Formula & System & Method & Remark & Result \\
\hline
porous organosilicate glass (SiCOH) with two methyl groups to three Si (modelled as Si27C18O45H54) & reaction Si-O + CH3OH → Si-OCH3 + H-O of one molecule with one Si-O bond, at one 1.61 Å bond picked as typical, with the attacked Si bonded to 4 O, and the leaving O to 2 Si at an angle of 143° to the bond & PBE0-D3(BJ) on r²SCAN+rVV10 geometries & the glass is a bond-switching model & calculated band gap E$_g$ at Γ of the pristine host (no molecule present) 7.70 eV; calculated zone-centre energy gap of the cell before the neighbouring molecule reacts 7.10 eV; calculated Γ-point band gap of the product supercell 7.63 eV \\
Hf$_2$Si$_2$O$_5$N$_2$ glass & reaction Hf-N + H2 → Hf-H + H-N of one molecule with one Hf-N bond, for one representative 2.46 Å Hf–N bond, attacked Hf coordinated by 5 O and 3 N, leaving N by 1 Si and 3 Hf, at 94°, 94° and 127° to the breaking bond & r²SCAN+rVV10 & a learned potential made the glass & calculated band gap E$_g$ at Γ of the pristine host (no molecule present) 3.65 eV; calculated zone-centre energy gap of the cell before the neighbouring molecule reacts 3.59 eV; calculated Γ-point band gap of the product supercell 3.39 eV \\
ZrSiO$_4$ glass & reaction Si-O + H2 → Si-H + H-O of one molecule with one Si-O bond, reaction at Si in 4-fold O coordination, cleaving a representative 1.65 Å bond to O that is linked to 1 Si and 2 Zr at 98° and 139° to the cleaved bond & PBE0-D3(BJ) on r²SCAN+rVV10 geometries & a learned potential made the glass; the attacked bond doesn't fully break & calculated Γ-point band gap of the cell at the transition state 6.00 eV; calculated Γ-point band gap of the product supercell 5.85 eV \\
HfSiO$_4$ glass & reaction Hf-O + H2S → Hf-SH + H-O of one molecule with one Hf-O bond, for one reaction site picked to give a low-energy transition state, where O joining 1 Si and 1 Hf at 164° is displaced from Hf bonded to 6 O, breaking a 2 Å bond & PBE0-D3(BJ) on r²SCAN+rVV10 geometries & a learned potential made the glass & calculated band gap E$_g$ at Γ of the pristine host (no molecule present) 6.72 eV; calculated zone-centre energy gap of the cell before the neighbouring molecule reacts 6.64 eV \\
GeO$_2$ glass & reaction Ge-O + HCl → Ge-Cl + H-O of one molecule with one Ge-O bond, scissile bond of 1.74 Å chosen to give a low-energy product, attacked Ge center 4-fold coordinated by O, departing O 2-fold by Ge with a bond angle of 136° & r²SCAN+rVV10 & a learned potential made the glass; the attacked bond doesn't fully break & calculated Γ-point band gap of the cell at the transition state 3.28 eV; calculated Γ-point band gap of the product supercell 3.60 eV \\
Nb$_2$O$_5$ glass & reaction Nb-O + CH3OH → Nb-OCH3 + H-O of one molecule with one Nb-O bond, scissile bond of 1.8 Å chosen to give a low-energy product, attacked Nb center 5-fold coordinated by O, departing O 2-fold by Nb with a bond angle of 142° & PBE0-D3(BJ) on r²SCAN+rVV10 geometries & a learned potential made the glass; the attacked bond doesn't fully break & calculated Γ-point band gap of the cell at the transition state 4.85 eV; calculated Γ-point band gap of the product supercell 4.90 eV \\
Si$_4$O$_5$N$_2$ glass & reaction Si-O + H2 → Si-H + H-O of one molecule with one Si-O bond, for cleavage of one 1.65 Å bond chosen for its low transition- and final-state energies, with attack on Si bound to 2 O and 2 N, the leaving O bridging 2 Si at 91° & PBE0-D3(BJ) on r²SCAN+rVV10 geometries & a learned potential made the glass & calculated band gap E$_g$ at Γ of the pristine host (no molecule present) 6.07 eV; calculated zone-centre energy gap of the cell before the neighbouring molecule reacts 6.11 eV; calculated Γ-point band gap of the cell at the transition state 6.06 eV; calculated Γ-point band gap of the product supercell 6.14 eV \\
amorphous Zn2SiO4 & reaction Zn-O + CH3OH → Zn-OCH3 + H-O of one molecule with one Zn-O bond, at one 2.05 Å bond picked for a low transition state and for a low product, with the attacked Zn bonded to 4 O, and the leaving O to 1 Si and 2 Zn at angles of 121° and 122° to the bond & PBE0-D3(BJ) on r²SCAN+rVV10 geometries & a learned potential made the glass & calculated band gap E$_g$ at Γ of the pristine host (no molecule present) 4.85 eV; calculated zone-centre energy gap of the cell before the neighbouring molecule reacts 4.92 eV; calculated Γ-point band gap of the cell at the transition state 4.96 eV; calculated Γ-point band gap of the product supercell 4.96 eV \\